Ti2WAl (No. 123)
functional: PBEsol
bulk modulus K: 154 GPa

Ba5AsP7 (Cm)
functional: PET-OMat-S (machine-learned potential)
bulk modulus K: 33 GPa

Cs2PbF2Cl2 (No. 139)
functional: PBEsol
bulk modulus K: 24 GPa

TaNb3Au (No. 65)
functional: PBEsol
bulk modulus K: 192 GPa

IrPTe (No. 198)
functional: PET-OMat-S (machine-learned potential)
bulk modulus K: 158 GPa

CaMg2NAs (P4/mmm)
functional: PBEsol
bulk modulus K: 80 GPa

Nb5Cr (No. 65)
functional: SevenNet-l3i5 (machine-learned potential)
bulk modulus K: 171 GPa

Y6Al2C (No. 225)
functional: PBEsol
bulk modulus K: 63 GPa

InAl3N4 (No. 6)
functional: PBEsol
bulk modulus K: 182 GPa

MgAs2 (No. 98)
functional: PBEsol
bulk modulus K: 41 GPa

Fr2CuAgO4 (No. 38)
functional: PBEsol+U
bulk modulus K: 31 GPa

AgIn2PSe2 (No. 119)
functional: LDA
bulk modulus K: 65 GPa

Ag2GaAlS4 (No. 82)
functional: PET-OMat-S+D3(BJ) (machine-learned potential)
bulk modulus K: 70 GPa

WPt (Pmma)
functional: HSE06
bulk modulus K: 332 GPa

InGaS2Te (No. 9)
functional: PBEsol
bulk modulus K: 22 GPa

PbCaS2 (No. 166)
functional: PET-OMat-S (machine-learned potential)
bulk modulus K: 53 GPa

VPt2Ag (No. 123)
functional: PBEsol
bulk modulus K: 213 GPa

MgHg2Zn3Se6 (No. 156)
functional: PBEsol
bulk modulus K: 55 GPa

PdIn2 (I4/mcm)
functional: PBEsol
bulk modulus K: 92 GPa

Sc2Te (No. 139)
functional: PET-OMat-S (machine-learned potential)
bulk modulus K: 68 GPa

InAl2PAs2 (No. 8)
functional: PET-OMat-S (machine-learned potential)
bulk modulus K: 64 GPa

RaAlO6I (No. 149)
functional: LDA
bulk modulus K: 106 GPa

Co10SiGe (No. 12)
functional: MACE-MPA-0 (machine-learned potential)
bulk modulus K: 198 GPa

ScMg6Y (P4/mmm)
functional: PBEsol
bulk modulus K: 43 GPa